First-principles data

[SG4] NbRuCu [I4mm]: formation energy = -0.07 eV per atom
[r²SCAN] Rb2NaTa3S9 [P-3m1, #164]: formation energy = -1.13 eV per atom